Simulation summary

[HSE] beta-MoB2 in R-3m (remark: doubtful: it includes the strain energy of another functional's geometry): formation energy = -0.46 eV/atom [observed: MoB2 (phase not stated): formation enthalpy = -23 kcal/mol, or -0.332 eV/atom (298 K)]
[r2SCAN0] K2HgSe2 in C2/m: theoretical electronic band gap = 3.42 eV
[r²SCAN] Zn5Ir6Al in Immm: DOS near E_F (about ±0.4 eV) = 0.658 states/eV per atom, Hill shear modulus = 103.7 GPa, polycrystalline Young's modulus (Hill) = 271.1 GPa, Poisson's ratio (Voigt–Reuss–Hill average) = 0.307, longitudinal wave speed c_L in a polycrystal = 4.912 km s⁻¹, isotropic aggregate V_S = 2.591 km s⁻¹
[AM05] MgZnSeTe in R3m: elastic Debye temperature θ_D = 212.8 K
[HSE06+D3] alpha-oxygen (O), +1% uniaxial strain along [010]: volume = 19.0 Å3/atom
[PET-MAD-S 1.6 (machine-learned potential)] Ti3VC2P2 in P-3m1: formation energy = -1.10 eV/atom
[GGA-PBEsol] CaOF in C2/m: effective mass of electrons = 1.29 m0
[HSE06+D3] Xe in P63/mmc, -1.2% biaxial strain in the (0001) plane: volume = 70.9 Å3/atom
[SevenNet-0 (machine-learned potential)] Ag7Cu in Fm-3m: volume = 17.4 Å3/atom
[PET-OMAD-S (machine-learned potential)] Ga4As3Sb in P-4m2: elastic stiffness constant C44 = 45.18 GPa, Poisson's ratio (Voigt–Reuss–Hill average) = 0.249, Vickers hardness predicted by an empirical model = 5.245 GPa, longitudinal wave speed c_L in a polycrystal = 4.393 km s⁻¹, isotropic aggregate V_S = 2.539 km s⁻¹, elastic Debye temperature θ_D = 290.5 K
[HSE06+D3(BJ)] LiGaSe2 in Ibam: theoretical electronic band gap = 2.61 eV [observed: LiGaSe2 (Pna21): band gap = 3.65 eV (single crystal, 298 K)]
[GGA-PBEsol] PtNiAl2 in I-4m2: DOS near E_F (about ±0.2 eV) = 0.238 states/eV per atom, ⟨v_F⟩ = 7.778 10⁵ m/s, total energy with respect to the Fm-3m structure = 46.31 meV per atom